Calculations on La2NSeF (space group C2/m) with r2SCAN yield a Se rms displacement from equilibrium along a, ⟨u_a²⟩^(1/2), at 298 K of 0.144 Å, a square root of the b-axis mean-square displacement of Se at 298 K of 0.091 Å, a root-mean-square displacement of selenium along the c axis at 298 K of 0.117 Å, a F rms displacement from equilibrium along a, ⟨u_a²⟩^(1/2), at 298 K of 0.096 Å, a square root of the b-axis mean-square displacement of F at 298 K of 0.092 Å and a root-mean-square displacement of fluorine along the c axis at 298 K of 0.107 Å.
With r²SCAN+rVV10, we obtain for ErHCl (space group R-3m) a root-mean-square displacement of erbium along the c axis at 298 K of 0.097 Å, an rms vibrational amplitude of erbium in a direction perpendicular to c at 298 K of 0.080 Å, a root-mean-square displacement of hydrogen along the c axis at 298 K of 0.149 Å, an rms vibrational amplitude of hydrogen in a direction perpendicular to c at 298 K of 0.138 Å, a root-mean-square displacement of chlorine along the c axis at 298 K of 0.100 Å and an rms vibrational amplitude of chlorine in a direction perpendicular to c at 298 K of 0.103 Å.
With r2SCAN, we obtain for LiLuW2O8 (space group P2/c) a W rms displacement from equilibrium along a, ⟨u_a²⟩^(1/2), at 298 K of 0.067 Å, a square root of the b-axis mean-square displacement of W at 298 K of 0.076 Å, a root-mean-square displacement of tungsten along the c axis at 298 K of 0.074 Å, an O rms displacement from equilibrium along a, ⟨u_a²⟩^(1/2), at 298 K of 0.091 Å, a square root of the b-axis mean-square displacement of O at 298 K of 0.098 Å and a root-mean-square displacement of oxygen along the c axis at 298 K of 0.093 Å.
With r2SCAN, we obtain for YOF (space group Pbca) an Y rms displacement from equilibrium along a, ⟨u_a²⟩^(1/2), at 298 K of 0.063 Å, a square root of the b-axis mean-square displacement of Y at 298 K of 0.063 Å, a root-mean-square displacement of yttrium along the c axis at 298 K of 0.064 Å, an O rms displacement from equilibrium along a, ⟨u_a²⟩^(1/2), at 298 K of 0.072 Å, a square root of the b-axis mean-square displacement of O at 298 K of 0.076 Å and a root-mean-square displacement of oxygen along the c axis at 298 K of 0.072 Å.
Calculations on Ag4MnGe2S7 (space group Cc) with r2SCAN yield a Ge rms displacement from equilibrium along a, ⟨u_a²⟩^(1/2), at 298 K of 0.108 Å, a square root of the b-axis mean-square displacement of Ge at 298 K of 0.111 Å, a root-mean-square displacement of germanium along the c axis at 298 K of 0.112 Å, a S rms displacement from equilibrium along a, ⟨u_a²⟩^(1/2), at 298 K of 0.132 Å, a square root of the b-axis mean-square displacement of S at 298 K of 0.134 Å and a root-mean-square displacement of sulfur along the c axis at 298 K of 0.128 Å.
Calculations on tetragonal MnCuAs (space group P4/nmm) with r2SCAN yield a root-mean-square displacement of manganese along the c axis at 298 K of 0.091 Å, an rms vibrational amplitude of manganese in a direction perpendicular to c at 298 K of 0.110 Å, a root-mean-square displacement of copper along the c axis at 298 K of 0.106 Å, an rms vibrational amplitude of copper in a direction perpendicular to c at 298 K of 0.113 Å, a root-mean-square displacement of arsenic along the c axis at 298 K of 0.082 Å and an rms vibrational amplitude of arsenic in a direction perpendicular to c at 298 K of 0.091 Å.
Calculations on SrCa(CO3)2 (space group Pmc21) with r2SCAN yield a C rms displacement from equilibrium along a, ⟨u_a²⟩^(1/2), at 298 K of 0.088 Å, a square root of the b-axis mean-square displacement of C at 298 K of 0.085 Å, a root-mean-square displacement of carbon along the c axis at 298 K of 0.089 Å, an O rms displacement from equilibrium along a, ⟨u_a²⟩^(1/2), at 298 K of 0.109 Å, a square root of the b-axis mean-square displacement of O at 298 K of 0.104 Å and a root-mean-square displacement of oxygen along the c axis at 298 K of 0.123 Å.
With r2SCAN, we obtain for La3Os2O10 (space group C2/m) a La rms displacement from equilibrium along a, ⟨u_a²⟩^(1/2), at 298 K of 0.081 Å, a square root of the b-axis mean-square displacement of La at 298 K of 0.070 Å, a root-mean-square displacement of lanthanum along the c axis at 298 K of 0.081 Å, an Os rms displacement from equilibrium along a, ⟨u_a²⟩^(1/2), at 298 K of 0.058 Å, a square root of the b-axis mean-square displacement of Os at 298 K of 0.056 Å and a root-mean-square displacement of osmium along the c axis at 298 K of 0.063 Å.